At the HSE06 hybrid DFT level, BiCuO4 [Cmmm] (-0.5% biaxial strain in the (001) plane) shows a calculated band gap of 0.0 eV.